Computed values

According to ωB97M-V//ωB97X-D3(BJ), gaseous SnMe2Et (name: ethyldimethyltin) has a Sn 5p share of the orbital emptied by vertical ionization of 62 %, a C 2p share of the orbital emptied by vertical ionization of 15 %, a Sn 5s share of the orbital emptied by vertical ionization of 13 %, a H 1s share of the orbital emptied by vertical ionization of 6 % and a root-mean-square radius of the orbital emptied by vertical ionization of 1.9 Å.

At the PBEsol (partly with r²SCAN force constants) + T-matrix and Boltzmann transport level, an As interstitial in zinc-blende BP (F-43m) (charge -1, no free-carrier scattering, 1e20 defects/cm³) (remark: the same calculation in r2SCAN missed its lab check on dopants that give free carriers; from a small supercell, whose images affect the defect strongly) shows a lattice thermal conductivity at 300 K (free paths limited by boundaries to 20 nm) of 23.7 W/(m K), a lattice thermal conductivity at 300 K (free paths limited by boundaries to 100 nm) of 46.5 W/(m K) and a lattice thermal conductivity at 300 K (free paths limited by boundaries to 1000 nm) of 70.5 W/(m K).

At the RPBE on rescaled r²SCAN geometries level, a free-standing 1.8 nm thick (111) film of RhAl (Pm-3m) (21 atomic layers, both faces Al-terminated) (remark: not checked against measurements) shows an excess energy over the bulk crystal (0 K, surplus atoms referred to Al metal) of 0.126 eV/atom and an excess energy per nominal surface area (0 K, surplus atoms referred to Al metal) of 1.34 J/m².

According to ωB97M-V//ωB97X-D3(BJ), gaseous In(NCO)3 (name: tris(isocyanato)indium) (remark: not checked against measurements) has a vertical ionization energy of 11.29 eV, an adiabatic ionization energy of 10.45 eV, a vertical electron affinity of 0.87 eV, an adiabatic electron affinity of 2.78 eV and an anion vertical detachment energy of 3.94 eV.

According to rev-vdW-DF2 on r²SCAN+rVV10 geometries, one N2 molecule in carbon-doped oxide (SiCOH) with two CH3 for every three Si (amorphous Si27C18O45H54 model) (at one cell's lowest site, centred 3.1 Å from the nearest atom of the undisturbed glass, closest contact N to H 2.91 Å) (remark: not checked against measurements; the glass is a bond-switching model) has a solution energy (from the free gas, negative if bound) of -0.20 eV.

At the r²SCAN+rVV10 level, the reaction O-H* + HfCl4 → O-HfCl3* + HCl at a full inhibitor layer of 3-hexyne (bound by hexyne + H* → C6H11*; 2.8 per nm²), less one molecule per cell, on Cu2O(100) model of the Cu native oxide, with 5.6 bridging OH sites per nm² (1.43 nm² cell) (remark: not checked against measurements; an unconfirmed saddle; other bonds change too) shows a transition-state energy (relative to the separated reactants) of -1.21 eV, an activation barrier (from the adsorbed state) of 0.22 eV and a shift of the transition-state energy by the inhibitor (inhibited less uninhibited surface, each at its best site) of -0.28 eV.

According to r²SCAN+rVV10, the reaction Mn(CH3)* + Cl* + CH4(g) → Mn(CH3)2* + HCl(g) at a top Mn atom (originally bonded to 5 Cl) on (10-14)-oriented MnCl2 surface (1.58 nm² cell) (remark: not checked against measurements; a state may be metastable) has a reaction energy of the ligand's uptake of 2.68 eV.

At the PBEsol ΔSCF on r²SCAN+rVV10 geometries level, a C atom (bonded to 3 H and N; one of 2 alike) of intact adsorbed HNMe2 on α-cristobalite SiO2(101) surface with 4.9 F atoms per nm² (coverage 0.61 per nm²) (remark: not checked against measurements) shows a core-level C 1s binding-energy shift (relative to C bonded to 3 H and N in gaseous HNMe2) of 0.88 eV.

At the PBEsol on rescaled r²SCAN geometries level, an I interstitial in CuAl2 (I4/mcm) (under 1 bar each of HI and H2, if no compound forms) (remark: not checked against measurements; the small cell strains the interstitial, raising its energy) shows a log10 of the solubility in I atoms per host atom (100 °C) of -59.4, a log10 of the solubility in I atoms per host atom (400 °C) of -35.0 and a log10 of the solubility in I atoms per host atom (800 °C) of -23.6.

At the B3LYP-D4/C-PCM with no outer waters level, aqueous C2HO4⁻ (singlet, protonated at carboxyl O; ligand, in any protonation state: oxalate) shows a O-H bond length of the most positive H of 0.986 Å and a zero-point energy of 94.1 kJ/mol.

According to transition-state theory on rev-vdW-DF2//r²SCAN+rVV10, the reaction [C2H3O2]* + Ru(dmbd)(CO)3 → [C2H3O2]Ru(dmbd)(CO)2* + CO (Ru(dmbd)(CO)3 = tricarbonyl(2,3-dimethylbutadiene)ruthenium) at a full inhibitor layer of acetic acid (bound by AcOH → C2H3O2* + ½ H2; 7.6 per nm²), less one molecule per cell, on bare Ru(0001) (1.57 nm² cell, gas at 10 Pa) (remark: not checked against measurements; from a constrained structure, not a true saddle; the true top may be higher; with estimated vibrations) has a log10 of the net rate per site in s⁻¹, ignoring competing reactions (150 °C) of -30.1, a log10 of the net rate per site in s⁻¹, ignoring competing reactions (250 °C) of -24.9 and a log10 of the net rate per site in s⁻¹, ignoring competing reactions (350 °C) of -21.3.

At the r²SCAN with semicore states level, an O atom (bonded to 3 In and 1 Ga at 1.88 to 2.61 Å) in amorphous In-Ga-Zn oxide (In:Ga:Zn = 2:2:1) (defect-free, quenched sample 1) (remark: such values missed their lab check; a learned potential made the glass) shows a quadrupole coupling C_Q of ¹⁷O of -3.64 MHz.

According to PBEsol on r²SCAN geometries, Si migration by the vacancy mechanism in NbN (P-6m2) (on Nb's site, paired with a vacancy of Nb) (remark: not checked against measurements; activation energies built on it missed their lab check) has a migration barrier (within the (001) plane) of 3.31 eV, a upper bound on the migration barrier (in all three dimensions) of 3.86 eV and a top of the highest hop in which the guest moves (above the lowest guest-vacancy pair) of 3.31 eV.

According to HSE06 + Boltzmann transport with a constant mean free path, MgNi2P (Pnma) (r2SCAN structure, axes c < b < a) (remark: the same calculation in r2SCAN missed its lab check; a component's sign depends on the scattering that is assumed; so anisotropic that a polycrystal's value can lie far from the mean) has an ordinary weak-field Hall coefficient at 295 K (negative if electron-like) (field along a) of 1.93 ×10⁻¹⁰ m³/C, an ordinary weak-field Hall coefficient at 295 K (negative if electron-like) (field along b) of 1.61 ×10⁻¹⁰ m³/C, an ordinary weak-field Hall coefficient at 295 K (negative if electron-like) (field along c) of 7.44 ×10⁻¹⁰ m³/C and an ordinary weak-field Hall coefficient at 295 K (negative if electron-like) (averaged over directions) of 3.66 ×10⁻¹⁰ m³/C.

At the HSE06 level, a Ti dopant on a Zr site in monoclinic ZrO2 (P2_1/c) (in its lowest form at each charge) (remark: not checked against measurements) shows a relaxation volume (charge 0) of -5.4 Å³, a slope of the formation energy with tensile biaxial strain in the (001) plane (charge 0) of 111 meV/% and a slope of the formation energy with tensile strain under uniaxial stress along [100] (charge 0) of 34 meV/%.

At the rev-vdW-DF2//r²SCAN+rVV10 level, the reaction WF6 → WF5* + F* at a full inhibitor layer of aniline (bound by aniline + OH* → C6H6N* + H2O; 4.5 per nm²) on amorphous Al2O3 with 7.2 OH per 100 Å² of surface (1.11 nm² cell) (remark: not checked against measurements; a higher saddle may lie on the way; one patch of a glass that a learned potential made; the slab has a lower form) shows a transition-state energy (relative to the separated reactants) of 2.37 eV, an activation barrier (from the adsorbed state) of 2.63 eV and a shift of the transition-state energy by the inhibitor (inhibited less uninhibited surface, each at its best site) of 3.46 eV.

According to ωB97M-V without VV10//ωB97X-D3(BJ), gaseous TeMe (name: methyltellurium) has a dipole moment of 1.21 D.

According to B3LYP-D4/C-PCM, the fourth intermediate in the aqueous cleavage of the Si-N bond of Si(OSiH3)(NH2)2-NHSiH3 (a cluster model of silicon oxynitride) by HF (3 further explicit waters, etchant at 1 mol/L, associative path; at this point: adduct) has a Si-N distance (bond to the leaving group) of 1.994 Å, a Si-F distance (new bond) of 1.745 Å and an angle between the new bond and the bond to the leaving group of 87 degrees.

At the PBE0-D3(BJ)//ωB97X-D3(BJ) level, the gas-phase dissociative ionization e⁻ + SiMe3(iPr) → SiMe2(iPr)⁺ + CH3 + 2 e⁻ (remark: not checked against measurements) shows a thermochemical threshold energy at 0 K of 9.91 eV.

According to r²SCAN+rVV10, wurtzite GaN co-doped with Zn (16.7% of cation sites) and Zr (16.7% of cation sites) ((0001) film at 0% biaxial strain, one quasi-random Ga32Zn8Zr8N48 cell) (remark: not checked against measurements) has an electromechanical coupling kt² of 8.2 %.

At the PBE0-D3(BJ)//ωB97X-D3(BJ) level, gaseous W(NO)⁺ (quintet, cation of: nitrosyltungsten) (remark: the triplet is spin-contaminated, so the true gap may differ much; a ground state's spin is unsure) shows an electronic energy of the triplet relative to the quintet of 0.17 eV.

According to ωB97M-V//ωB97X-D3(BJ), the gas-phase electron-impact dissociative ionization WO2I2 + e⁻ → I⁺ + WO2I + 2e⁻ (remark: not checked against measurements; includes a large, rough spin-orbit shift) has a thermochemical threshold energy at 0 K of 13.38 eV.

At the r²SCAN+rVV10 level, a Pca2_1 Hf0.5Zr0.5O2 (111) slab in vacuum (5 cation layers) (polar axis c, Hf and Zr in alternate planes, at +3% biaxial strain, with 1 × (OH⁻ added on the positive face and H⁺ added on the negative face) per 48 Å² cell) (remark: not checked against measurements) shows a change from the bulk in the spacing between cation layers 1 and 2 (counted from the polarization's positive face) of -0.3 %, a change from the bulk in the spacing between cation layers 2 and 3 (counted from the polarization's positive face) of 0.0 %, a change from the bulk in the spacing between cation layers 3 and 4 (counted from the polarization's positive face) of 0.0 % and a change from the bulk in the spacing between cation layers 4 and 5 (counted from the polarization's positive face) of -0.4 %.

According to harmonic transition-state theory on rev-vdW-DF2, the reaction CCO* → CO* + C* on Co(0001) (remark: this method missed its lab check on barriers) has a log10 of the forward rate constant in s⁻¹ (200 °C) of 6.0, a log10 of the forward rate constant in s⁻¹ (300 °C) of 7.2, a log10 of the forward rate constant in s⁻¹ (400 °C) of 8.0 and a log10 of the backward rate constant in s⁻¹ (300 °C, per site at unit coverages) of 5.2.